Calculated properties

* Ti3Co5 in P4/mmm: DFT (LDA) (remark: doubtful: it includes the strain energy of another functional's geometry) energy of formation -0.23 eV/atom
* VSnSe4 in C2/m: r2SCAN+rVV10 (remark: doubtful: it includes the strain energy of another functional's geometry) energy of formation -0.55 eV/atom